{"compound": "Cd1 Hg2 S3", "space_group": "Cmc2_1, No. 36", "method": "r²SCAN+rVV10", "elastic constant C44 [GPa]": 12.0, "elastic constant C55 [GPa]": 11.8, "elastic constant C66 [GPa]": 13.2}
{"compound": "Ba3ZnGa", "space_group": "Cmcm", "method": "r²SCAN+rVV10", "elastic constant C44 [GPa]": 9.1, "elastic constant C55 [GPa]": 14.0, "elastic constant C66 [GPa]": 9.0}
{"compound": "Br3 Cs2 K5 O2", "space_group": "I4/mmm, No. 139", "method": "r²SCAN+rVV10", "elastic constant C11 [GPa]": 43.4, "elastic constant C12 [GPa]": 10.6, "elastic constant C13 [GPa]": 6.4, "elastic constant C33 [GPa]": 35.1, "elastic constant C44 [GPa]": -0.3, "elastic constant C66 [GPa]": 13.3}
{"compound": "C8H12Cd2O11", "space_group": "P-1, No. 2", "method": "r²SCAN+rVV10", "elastic constant C45 [GPa]": 1.4, "elastic constant C46 [GPa]": 2.0, "elastic constant C56 [GPa]": -3.0}
{"compound": "Mn5 Si1 V4", "space_group": "P4/mmm, No. 123", "method": "r2SCAN meta-GGA", "elastic constant C11 [GPa]": 187, "elastic constant C12 [GPa]": 68.2, "elastic constant C13 [GPa]": 32.5, "elastic constant C33 [GPa]": 262, "elastic constant C44 [GPa]": 91.1, "elastic constant C66 [GPa]": 101}
{"compound": "O5 Se1 U1", "space_group": "P2_1/m, No. 11", "method": "r²SCAN+rVV10", "elastic constant C11 [GPa]": 145, "elastic constant C12 [GPa]": 32.4, "elastic constant C13 [GPa]": 0.6, "elastic constant C22 [GPa]": 94.9, "elastic constant C23 [GPa]": 18.3, "elastic constant C33 [GPa]": 45.9}
{"compound": "Ge2 La3 Si2", "space_group": "C2/m, No. 12", "method": "r2SCAN meta-GGA", "elastic constant C11 [GPa]": 147, "elastic constant C12 [GPa]": 27.1, "elastic constant C13 [GPa]": 36.9, "elastic constant C22 [GPa]": 120, "elastic constant C23 [GPa]": 56.7, "elastic constant C33 [GPa]": 131}
{"compound": "Co1 Mo1 Pt6", "space_group": "C2/m, No. 12", "method": "r2SCAN meta-GGA", "elastic constant C11 [GPa]": 386, "elastic constant C12 [GPa]": 211, "elastic constant C13 [GPa]": 176, "elastic constant C22 [GPa]": 363, "elastic constant C23 [GPa]": 223, "elastic constant C33 [GPa]": 386}
{"compound": "Zn(NH3)2Se4", "space_group": "P21", "method": "r²SCAN+rVV10", "elastic constant C44 [GPa]": 12.6, "elastic constant C55 [GPa]": 8.9, "elastic constant C66 [GPa]": 9.9, "elastic constant C15 [GPa]": -1.3, "elastic constant C25 [GPa]": 2.2, "elastic constant C35 [GPa]": 2.1}
{"compound": "Ge7Si9", "space_group": "Pm", "method": "r2SCAN meta-GGA", "elastic constant C46 [GPa]": 0.1}
{"compound": "Lu11 O24 Y5", "space_group": "C2, No. 5", "method": "r2SCAN meta-GGA", "elastic constant C11 [GPa]": 261, "elastic constant C12 [GPa]": 119, "elastic constant C13 [GPa]": 98.6, "elastic constant C22 [GPa]": 240, "elastic constant C23 [GPa]": 120, "elastic constant C33 [GPa]": 261}
{"compound": "Ge6 N8 Sr1", "space_group": "Imm2, No. 44", "method": "r2SCAN meta-GGA", "elastic constant C11 [GPa]": 204, "elastic constant C12 [GPa]": 79.1, "elastic constant C13 [GPa]": 39.7, "elastic constant C22 [GPa]": 228, "elastic constant C23 [GPa]": 64.1, "elastic constant C33 [GPa]": 280}
{"compound": "Mo1 O8 P2", "space_group": "P2_12_12, No. 18", "method": "r²SCAN+rVV10", "elastic constant C11 [GPa]": 187, "elastic constant C12 [GPa]": 47.8, "elastic constant C13 [GPa]": 8.8, "elastic constant C22 [GPa]": 118, "elastic constant C23 [GPa]": 21.9, "elastic constant C33 [GPa]": 65.5}
{"compound": "Ba3 Mn1 Mo2 O9", "space_group": "C2, No. 5", "method": "r²SCAN+U", "elastic constant C46 [GPa]": -4.9}
{"compound": "O3 Sc1 Y1", "space_group": "Imma, No. 74", "method": "r2SCAN meta-GGA", "elastic constant C11 [GPa]": 279, "elastic constant C12 [GPa]": 80.6, "elastic constant C13 [GPa]": 123, "elastic constant C22 [GPa]": 242, "elastic constant C23 [GPa]": 129, "elastic constant C33 [GPa]": 362}
{"compound": "Br8 Fe7 O18 Sb10", "space_group": "P-1, No. 2", "method": "r²SCAN+U+rVV10", "elastic constant C11 [GPa]": 47.1, "elastic constant C12 [GPa]": 27.3, "elastic constant C13 [GPa]": 30.0, "elastic constant C22 [GPa]": 56.7, "elastic constant C23 [GPa]": 22.1, "elastic constant C33 [GPa]": 60.2}